## ordered Si0.5Ge0.5 (space group I-4m2), neutral Si antisite on the Ge site (next to 2 Ge and 2 Si), Ge-rich chemical potentials, 30 atoms per supercell, biaxial ε_∥ = -0.8% in (001)
PET-OMat-S (machine-learned potential) results
formation enthalpy: -0.09 eV

## MgZn3S3Te (space group P3m1), neutral Te vacancy, 32-atom cell, from the pure elements
DFT (PBEsol) results
formation enthalpy: 2.28 eV

## ordered Hf0.5Zr0.5O2 (space group P-4m2), neutral Zr vacancy, pure-element reservoirs, 24-atom supercell
DFT (PBE) results
formation enthalpy: 15.93 eV

## PbSe2SnTe (space group R3m), neutral Pb antisite on the Sn site, pure-element reservoirs, 35-atom supercell
rVV10 results
formation enthalpy: 0.23 eV

## BiSb3Se3Te3, neutral Se antisite on the Te site (site 3 of 3) in a sheet, pure-element reservoirs, 20-atom supercell
DFT (PBE) results
formation enthalpy: -0.16 eV

## Al6As2PSb3 (space group Pm), neutral Al vacancy (site 5 of 6), pure-element reservoirs, 48-atom supercell
DFT (PBE) results
remark: doubtful: it includes the strain energy of another functional's geometry
formation enthalpy: 1.54 eV

## NbMoSe2Te2 (space group P-6m2), neutral Mo vacancy, 24-atom cell, from the pure elements
PBE+rVV10L results
remark: doubtful: it includes the strain energy of another functional's geometry
formation enthalpy: 2.82 eV

## BaNb2O6Pb (space group Fm-3m), neutral Pb antisite on the Nb site, pure-element reservoirs, 30-atom supercell
DFT (PBEsol) results
formation enthalpy: 4.35 eV

## beta-Ge3N4, neutral N vacancy (site 1 of 2), 28-site supercell, μ_Ge at the Ge-rich limit
DFT (PBEsol) results
formation enthalpy: 2.59 eV

## BiSb3Te6 (space group Cm), neutral Bi-on-Sb antisite (site 3 of 3), 30-atom cell, from the pure elements
PET-OMat-S (machine-learned potential) results
remark: doubtful: it includes the strain energy of another functional's geometry
formation enthalpy: -0.17 eV

## Cu2O (space group Pn-3m), neutral Cu vacancy, 24-site supercell, μ_O at the O-rich limit
MACE-MPA-0+D3(BJ) (machine-learned potential) results
formation enthalpy: -0.50 eV

## AlInMgO4 (space group R3m), neutral In antisite on the Al site, pure-element reservoirs, 28-atom supercell
revPBE+D3 results
remark: doubtful: it includes the strain energy of another functional's geometry
formation enthalpy: 4.50 eV

## ordered Ba0.5Sr0.5TiO3 (space group Cm), neutral O self-interstitial, pure-element reservoirs, 30-atom supercell
DFT (PBEsol) results
formation enthalpy: 1.57 eV

## CoIrNiSi6 (space group Imm2), neutral Si vacancy (next to 1 Co, 1 Ir, 2 Ni and 6 Si), pure-element reservoirs, 36-atom supercell
DFT (r2SCAN) results
remark: doubtful: it includes the strain energy of another functional's geometry
formation enthalpy: 2.03 eV

## ordered W0.25Mo0.75Se2 (space group P-6m2), neutral Se vacancy (site 3 of 4), pure-element reservoirs, 36-atom supercell
PBE+D3(BJ) results
formation enthalpy: 3.10 eV

## AlB3N4 (space group Pm), neutral B vacancy (site 1 of 3), pure-element reservoirs, 32-atom supercell
vdW-DF-C09 results
remark: doubtful: it includes the strain energy of another functional's geometry
formation enthalpy: 7.40 eV

## Ge2O6Sn (space group C2), neutral Ge self-interstitial, pure-element reservoirs, 36-atom supercell
DFT (r2SCAN) results
formation enthalpy: 1.84 eV

## C3Hf4N (space group Pm-3m), neutral Hf vacancy (next to 4 C and 2 N), pure-element reservoirs, 32-atom supercell
DFT (PBE) results
remark: doubtful: it includes the strain energy of another functional's geometry
formation enthalpy: 6.79 eV

## Al2Ga3N6Sc (space group P3m1), neutral N vacancy (site 6 of 6), pure-element reservoirs, 36-atom supercell
DFT-LDA results
formation enthalpy: 5.89 eV

## TaMoS2Se2 (space group P-6m2), neutral Se-on-S antisite, 24-atom cell, from the pure elements
PET-OMAD-S (machine-learned potential) results
remark: doubtful: it includes the strain energy of another functional's geometry
formation enthalpy: 0.27 eV

## rock-salt MgO, neutral Li at an interstitial site, 54-site supercell, μ_Mg at the Mg-rich limit
PET-OMat-S+D3(BJ) (machine-learned potential) results
formation enthalpy: 3.92 eV

## Al3Ga2N6Sc (space group Cm), neutral Sc antisite on the Ga site (site 1 of 2), pure-element reservoirs, 36-atom supercell
RPBE results
remark: doubtful: it includes the strain energy of another functional's geometry
formation enthalpy: -2.08 eV

## AlN6Sc5 (space group P2/m), neutral Sc vacancy (site 2 of 3), pure-element reservoirs, 24-atom supercell
DFT (PBE) results
remark: doubtful: it includes the strain energy of another functional's geometry
formation enthalpy: 9.52 eV

## A15 Mo3Si (space group Pm-3n), neutral Si vacancy, 32-atom cell, Si-rich
DFT-LDA results
remark: doubtful: it includes the strain energy of another functional's geometry
formation enthalpy: 3.98 eV

## wurtzite GaAs (space group P63mc), neutral F interstitial, 36-atom cell, As-rich
AM05 results
remark: doubtful: it includes the strain energy of another functional's geometry
formation enthalpy: -1.73 eV

## Sn2Ge5Si (space group P3m1), neutral H interstitial, 32-atom cell, from the pure elements
DFT (PBEsol) results
formation enthalpy: 1.01 eV

## CuPt-ordered In0.5Ga0.5Sb, neutral Sb vacancy (next to 1 Ga and 3 In), pure-element reservoirs, 28-atom supercell
WC results
remark: doubtful: it includes the strain energy of another functional's geometry
formation enthalpy: 1.72 eV

## ZrW2 (space group Fd-3m), neutral W vacancy, 24-atom cell, W-rich
DFT (r2SCAN) results
formation enthalpy: 4.47 eV

## ordered Ge0.25Si0.75O2 (space group P2/m), neutral Si vacancy (site 1 of 2), pure-element reservoirs, 48-atom supercell
DFT (PBEsol) results
formation enthalpy: 14.37 eV

## ordered Ge0.3Si0.7 (space group R3m), neutral Si antisite on the Ge site (next to 4 Ge), 40-site supercell, μ_Si at the Si-rich limit
PET-MAD-S 1.6 (machine-learned potential) results
formation enthalpy: 0.00 eV

## Sb2Se3 (space group Pnma), neutral Se antisite on the Sb site (6-fold site), 40-site supercell, μ_Se at the Se-rich limit
PBE+D3(BJ) results
formation enthalpy: 0.79 eV

## Sb2SeTe2 (space group R3m), neutral Sb antisite on the Te site (3-fold site), pure-element reservoirs, 35-atom supercell
SevenNet-0+D3(BJ) (machine-learned potential) results
formation enthalpy: 0.41 eV